With rev-vdW-DF2, we obtain for Mo(CH2CHCH2)Cp(CO)2 adsorbed on Mo(321) precovered with 6.6 CO per nm² (lateral cell area: 1.67 nm²) (remark: an adsorbate's ring lies on the surface, and has nearly left its metal) a shortest bond from adsorbate Mo to surface Mo of 2.50 Å, a shortest bond from adsorbate C to surface Mo of 2.12 Å, a shortest bond from adsorbate H to surface Mo of 1.94 Å, a shortest bond from adsorbate O to surface Mo of 2.10 Å, a longest C-H bond length within the adsorbate of 1.23 Å and a longest Mo-C bond length within the adsorbate of 2.68 Å.